First-principles data

Within RPBE on r2SCAN geometries, Co diffusion via vacancies in titanium diboride (P6/mmm, #191) (Ti-site substitutional–vacancy pair, vacancy also on the Ti site) (remark: not checked against measurements; activation energies built on it missed their lab check) is found to have a barrier to migration parallel to the (001) plane of 4.82 eV, an upper bound on the migration barrier for three-dimensional diffusion of 8.29 eV and an E<sub>saddle</sub>,max (solute hops) − E<sub>min</sub> (solute–vacancy pair) of 2.26 eV.

Within r2SCAN, diffusion of the Ru vacancy along the Σ3 (111)[1-10] symmetric tilt grain boundary in CsCl-type RuAl (remark: not checked against measurements) is found to have a ΔE<sub>m</sub> ([1-10]) of 1.96 eV, a ΔE<sub>m</sub> ([11-2]) of 1.96 eV, an excess migration barrier over bulk for the easiest direction of -0.15 eV and a migration barrier in the easiest direction minus the bulk's, plus the segregation energy of -0.81 eV.

Interstitial H (H<sub>i</sub>) diffusion in hafnon (hafnium silicate) (path: the lowest for long-range travel along one line, charge +1) was studied in PBEsol (remark: not checked against measurements), where its activation energy for migration equals 0.29 eV, its activation volume for migration (positive when the barrier increases with pressure) equals 0.2 Å^3, its rate of change of the diffusion barrier with equibiaxial tensile strain in the (001) plane equals 7 meV/%, its smallest signed change in migration barrier per unit tensile strain over all orientations, uniaxial stress along [100] equals 2 meV/% and its largest (most positive) strain coefficient of the migration energy among orientations, under uniaxial tension along [100] equals 4 meV/%.

diffusion of the Ni vacancy along the (011) twin boundary in MnP-type NiSi was studied in PBEsol (remark: not checked against measurements), where its ΔE<sub>m</sub> ([100]) equals 2.01 eV, its ΔE<sub>m</sub> ([01-1]) equals 1.91 eV, its excess migration barrier over bulk for the easiest direction equals -0.10 eV and its migration barrier in the easiest direction minus the bulk's, plus the segregation energy equals -0.36 eV.

a missing copper atom on the C2/m CuAl(100) surface terminated by both aluminum and copper (ideal truncation of the bulk, most favorable termination, lattice angle β = 125°) was studied in r2SCAN (remark: this method missed its lab check on pure metals' adatoms; this ideal face wouldn't be stable in equilibrium), where its migration energy E<sub>m</sub> for motion along [0-10] equals 0.99 eV.

Within r2SCAN, S migration by the interstitial mechanism in monoclinic HfO2 (P21/c) (path: the lowest for long-range travel within one plane, charge +2) (remark: not checked against measurements) is found to have an activation energy for migration of 2.50 eV.

Interstitial Al in Al2Sc (Fd-3m) was studied in PBEsol (remark: the same calculation in r2SCAN missed its lab check on diffusion in compounds; a lower path may exist), where its activation energy for migration equals 0.16 eV, its activation energy for diffusion (formation + migration), stoichiometric crystal at 300 °C equals 3.79 eV and its E<sub>m</sub> relative to the lowest metastable minimum on the path equals 0.03 eV.

Within RPBE, diffusion of the Mo vacancy along the coincidence interface of tetragonal MoSi2(110) with Ru(0001) (CSL-type match of 7:19 surface cells, in-plane rotation 4.2°, Ru strain 1.6% and 1.3%) (remark: the same calculation in r2SCAN missed its lab check; an idealized interface) is found to have a ΔE<sub>m</sub> ([-111]) of 3.29 eV, a migration barrier in the plane, perpendicular to [-111] of 3.29 eV, an excess migration barrier over bulk for the easiest direction of -2.04 eV and a migration barrier in the easiest direction minus the bulk's, plus the segregation energy of -3.57 eV.